Calculated properties

Crystal & Case & Method & Remark & C_Q(¹⁷O) [MHz] \\
\hline
amorphous InGaZnO4 of low density (5.24 g/cm³) & O atom (bonded to 2 In, 1 Ga and 1 Zn at 1.85 to 2.38 Å), defect-free, quenched sample 5 & HSE06 on r2SCAN geometries & such values missed their lab check; a learned potential made the glass & 4.29 \\